First-principles data

formula, space group, case, functional, result
SrCa₄Mg intermetallic, P4/mmm, -, DFT (PBEsol), min. optical phonon freq. at Γ (imag. as negative) 59.39 cm-1
Nb5Cr4Fe, P4/mmm, "(110) surface, 4.3 Å film", HSE06 hybrid DFT, total magnetic moment per atom 0.9 μB/atom